First-principles data

When Sr2HfTiO6 (space group Fm-3m) is calculated with PBEsol (remark: doubtful: the cell and its end members may not have kept one structure), the ΔH_mix relative to SrTiO3 (Pm-3m) and SrHfO3 (Pm-3m) is 3.912 meV/atom.